According to PET-OMat-S (machine-learned potential), the (112̄0) surface of Ge₂Si in P3m1, trigonal (H-terminated 4.0 Å slab) has a γ (relative to bulk and molecular H₂) of 0.175 J/m2. According to rev-vdW-DF2, the (001) surface of SiGe in Pnma, orthorhombic (H-terminated 6.8 Å slab) (remark: doubtful: it includes the strain energy of another functional's geometry) has a γ (relative to bulk and molecular H₂) of 0.342 J/m2. According to r2SCAN+SOC, the (111) surface of gray tin (elemental tin) (H-terminated 11.5 Å slab) (remark: doubtful: it includes the strain energy of another functional's geometry) has a γ (relative to bulk and molecular H₂) of 0.395 J/m2. At the MS2 level, the (001) surface of diamond-cubic germanium in Fd3̄m, cubic (H-terminated 9.9 Å slab) (remark: doubtful: it includes the strain energy of another functional's geometry) shows a γ (relative to bulk and molecular H₂) of 0.578 J/m2. According to PBE, the (100) surface of Si3GeSn2 in Imm2 (4.1 Å film, hydrogen-capped) has a γ (relative to bulk and molecular H₂) of 0.214 J/m2. At the WC level, the (112̄0) surface of wurtzite carborundum (H-terminated 9.3 Å slab) (remark: doubtful: it includes the strain energy of another functional's geometry) shows a γ (relative to bulk and molecular H₂) of -0.041 J/m2. At the LAK level, the (100) surface of SnSi₂Ge₃ in Pmn2₁, orthorhombic (H-terminated 8.1 Å slab) (remark: doubtful: it includes the strain energy of another functional's geometry) shows a γ (relative to bulk and molecular H₂) of 0.130 J/m2. At the PET-MAD-S 1.6 (machine-learned potential) level, the (100) surface of SnSi₅ in I4̄m2, tetragonal (H-terminated 5.9 Å slab) shows a γ (relative to bulk and molecular H₂) of 0.260 J/m2.